Calculated properties

[PBEsol] In2AgZn (space group P4mm): density of states within about 0.2 eV of the Fermi level = 0.364 states/eV per atom, Drude plasma energy (mean over directions) = 8.959 eV, Drude plasma energy (in the basal plane) = 9.443 eV, Drude plasma energy (along c) = 7.901 eV, resistivity times mean free path, ρλ (mean over directions) = 8.518 10⁻¹⁶ Ω m², resistivity times mean free path, ρλ (in the basal plane) = 7.766 10⁻¹⁶ Ω m²
[PET-MAD-S 1.6 (machine-learned potential)] SrAuF5 (space group P-1): volume = 16.9 Å³/atom